[PBEsol ΔSCF on r2SCAN+rVV10 geometries] hydroxylated α-Al2O3(0001) surface with 15.3 bridging OH groups per nm², Al atom (bonded to 3 C, and to O of the surface) of intact adsorbed AlEt3, surface coverage 0.73 nm⁻² (remark: its lab check passed, but had no case like this): Al 2p3/2 core-level shift with respect to the substrate line = -0.72 eV
[HSE06 on r2SCAN geometries] densified a-SiO2 with one extra Cu atom, defect charge +1, ensemble average over cells (remark: not checked against measurements; the glass is a bond-switching model): diffusion barrier for 10 Å of travel starting at the global-minimum site = 0.57 eV
[r2SCAN+rVV10] CO2 on a fluorinated β-Ga2O3(010) slab with 2.9 terminal and 8.7 bridging F per square nanometre, associative (non-dissociative) adsorption at 0.73 nm⁻² (remark: the surface is metastable, as it has a lower form): distortion energy of the surface on adsorption = 0.16 eV, E_def(adsorbate) = 0.03 eV, interaction energy of the deformed adsorbate and surface = -0.86 eV, nonlocal vdW term of the adsorption energy = -0.18 eV, change in zero-point energy upon adsorption = 0.04 eV, harmonic wavenumber of the highest-frequency adsorbate mode = 2410 cm^-1
[r2SCAN-D4//ωB97X-D3(BJ)] the gas-phase dissociative ionization e⁻ + ZnH(NEt2) → ZnH⁺ + NEt2 + 2 e⁻ (remark: not checked against measurements): thermochemical threshold at 0 K = 10.98 eV
[HISS] O vacancy near the amorphous Al2O3/amorphous SiO2 interface, distance to interface 1 = 1.2 Å, in a-Al2O3, Al coordination number 3 (remark: one site in one model; a metastable level in HSE06; a nearby site is lower; a lower state of another sort isn't counted; includes a wider rearrangement of the stack; a lower structure may be missing; the same calculation in HSE06 missed its lab check): E(+2/+1) − EV, with EV of amorphous Al2O3 = 4.41 eV
[rev-vdW-DF2] AlMe2(OiPr) adsorbed on Ru(0001), with a quarter layer of O in hcp hollows (2×2), coverage 0.99 per nm², intact: shortest adsorbate–surface Al–O distance = 1.88 Å
[scalar-relativistic r2SCAN] an isolated pair of neutral N and Ti atoms, lowest electronic state found: highest occupied molecular orbital energy at a separation of 0.35 Å = -2.82 eV, highest occupied molecular orbital energy at a separation of 0.4 Å = -1.52 eV, highest occupied molecular orbital energy at a separation of 0.45 Å = -2.80 eV, highest occupied molecular orbital energy at a separation of 0.5 Å = -2.78 eV, highest occupied molecular orbital energy at a separation of 0.6 Å = -2.77 eV, highest occupied molecular orbital energy at a separation of 0.7 Å = -2.75 eV
[HSE06 on r2SCAN+rVV10 geometries] wurtzite GaN with 12.5% Ca on the cation sublattice compensated by V_N on 4.17% of N sites, no applied stress, one quasirandom Ga42Ca6N46 supercell, single-domain homogeneous reversal by way of the h-BN-type structure: calculated band gap (at the transition state) = 1.11 eV
[LAK on r2SCAN geometries] amorphous InGaZnO4 quenched at 270 K/ps, O atom (bonded to 2 In and 1 Zn at 1.93 to 2.08 Å), quenched sample no. 6, free of defects (remark: such values missed their lab check; a learned potential made the glass): ¹⁷O C_Q = 4.54 MHz
[r²SCAN] O vacancy near the amorphous Al2O3/amorphous InGaZnO4 interface, 0.6 Å into the amorphous Al2O3 from interface 1, total charge +1, reaction: H in the O vacancy → the vacancy + H on a nearby anion (remark: one path at one site in one model; may include a change elsewhere in the stack; not checked against measurements): forward activation energy = 1.58 eV
[ωB97X-D3(BJ)] gaseous WI5, name: tungsten pentaiodide: Hirshfeld atomic charge of W = 0.22 e, lowest Hirshfeld partial charge on any I atom = -0.08 e, most positive I net atomic charge by Hirshfeld partitioning = 0.09 e, Hirshfeld spin population ρ_spin(W) = 0.83, minimum stockholder (Hirshfeld) spin population at an individual I atom = -0.01, maximum Hirshfeld spin population ρs(I) = 0.05
[r2SCAN+rVV10 on rescaled r2SCAN geometries] AlNi [Pm-3m, cubic], bound O–vacancy pair, with the vacancy on the Ni site,, O coordinated by 4 Al and 1 Ni, vacancy formation energy included, O from H2O releasing H2, removed Ni referenced to elemental Ni (remark: not checked against measurements): dissolution energy neglecting zero-point vibrations = 1.44 eV, dissolution energy with r2SCAN zero-point correction = 1.20 eV
[r2SCAN+rVV10] NH3/NiSi(010), clean surface, Pnma setting (b shortest), associative (non-dissociative) adsorption at 0.89 nm⁻² (remark: the thin slab distorts; the surface is metastable, as it has a lower form): shortest adsorbate–surface N–Si distance = 1.95 Å, maximum adsorption-induced N–H bond length change = 0.010 Å
[RPBE + Boltzmann transport] β1-NiZn (remark: the same calculation in r2SCAN missed its lab check): ρa(295 K), phonon-limited = 5.72 μΩ cm, c-axis phonon-limited resistivity at 295 K = 2.76 μΩ cm, ρph,avg at 295 K (average over directions) = 4.21 μΩ cm
[rev-vdW-DF2//r2SCAN+rVV10] otherwise H-passivated Si(001)-2×1 surface with rebonded SB steps, reaction Ge2H6(g) → GeH3* + GeH3* (dissociative adsorption) at the two atoms of the upper terrace's last dimer (bare Si and bare Si), surface cell area 4.73 nm² (remark: not checked against measurements; other bonds change too; the product isn't quite the equation's): reaction energy from separated reactants to product = -1.23 eV
[PBEsol] CaF2-type CoSi2, arsenic-for-silicon substitution neighboring a vacant silicon site, lowest-energy structure on the migration pathway (remark: a rival form or path lies close; not checked against measurements): V_rel = -2.1 Å^3
[ωB97M-V//ωB97X-D3(BJ)] gas-phase dissociation Ta(NtBu)(NH2)3⁻ → Ta(NtBu)(NH2)2⁻ + NH2 (remark: not checked against measurements; the ion is at best metastable): E_diss at 0 K = 3.56 eV
[PBEsol] Σ3 (111)[1-10] symmetric tilt grain boundary in fcc Rh (remark: the same calculation in r2SCAN missed its lab check; sensitive to the k-points): grain boundary energy per unit area = 0.122 J/m2
[r2SCAN+rVV10] 2-atom Cu cluster on α-cristobalite SiO2(101) with 4.9 Cl per 100 Å², adsorbed without reacting with the surface (remark: this method missed its lab check): energy of the heaped or upright form less the flat-lying form = 0.42 eV
[r2SCAN + a Boltzmann size-effect model] LuNi4B [P6/mmm], (10-10) top surface, current in that plane and perpendicular to [-12-10], single crystal with fully diffuse surfaces (remark: not checked against measurements; its bulk resistivity comes from a calculation that missed its lab check): film resistivity ρ at t = 5 nm, T = 295 K = 14.3 μΩ cm, film resistivity ρ at t = 10 nm, T = 295 K = 12.1 μΩ cm, film resistivity ρ at t = 20 nm, T = 295 K = 11.0 μΩ cm
[PBE0-D3(BJ)] gas-phase reaction Sn(NCO)4 → Sn(NCO)3 + NCO (remark: not checked against measurements): bond dissociation enthalpy (BDE) at 298 K = 338.0 kJ/mol, reaction entropy change at 298 K, 1 bar = 150 J/(mol K)
[transition-state theory on ωB97M-V//r2SCAN+rVV10] amorphous HfO2 with 6.7 OH per nm², reaction [C4H11O3P]* + Ru(tmm)(CO)3 → [C4H11O3P]Ru(tmm)(CO)2* + CO (Ru(tmm)(CO)3 = tricarbonyl(trimethylenemethane)ruthenium) at a full inhibitor layer of butylphosphonic acid (bound by BuPO3H2 + OH* → PC4H10O3* + H2O; 3.3 per nm²), 1.19 nm² cell, gas at 10 Pa (remark: not checked against measurements; one patch of a glass that a learned potential made; with estimated vibrations): activation energy for reaction out of the adsorbed state from the Arrhenius equation at 250 °C = 2.16 eV, log10 k_fwd (k_fwd in s⁻¹, adsorbed reactant) at 250 °C = -7.6, log10(k_rev/s⁻¹) at 250 °C = 7.8, Ea for desorption of the gaseous product (Arrhenius, 250 °C) = 0.11 eV, log10 of the desorption rate constant of the gaseous product in s⁻¹ at 250 °C = 12.8, base-10 logarithm of the reactive sticking coefficient, 250 °C = -20.1
[one-shot HSE06 on r2SCAN+rVV10 orbitals and geometries] vacuum-separated HfO2 (001) slab containing 6 cation planes and constructed from the non-centrosymmetric orthorhombic structure (space group Pca2_1), polar axis [001], 1×2 slab with 2 OH⁻ added to the positively poled face and 2 H⁺ to the negatively poled face, 2 Hf replaced by Nd and 1 O removed per 52 Å² cell, Nd in the outermost cation layer of the negatively poled face (remark: not checked against measurements): solution energy (taking up hexagonal Nd2O3 and giving off monoclinic HfO2) = -0.681 eV per Nd
[HSE06 on r2SCAN geometries] amorphous Ga-Zn oxide (Ga:Zn = 1:5), O atom (neighbours Zn at 1.82 Å (which has 3 O), Zn at 1.94 Å (4 O), Zn at 1.94 Å (4 O); 3.07 Å from the defect) at an O vacancy holding one H (charge 0; as H on metal; the missing O was bonded to 1 Ga and 3 Zn; nearest metals Ga at 1.7 Å, Zn at 2.1 Å, Zn at 2.1 Å, Zn at 2.5 Å and Ga at 3.2 Å) (remark: a learned potential made the glass; this form is never the stable one in HSE06): l = 0 component of the spin population in the atom's PAW augmentation sphere = 0.004 electrons, atomic p spin population (PAW sphere) = 0.045 electrons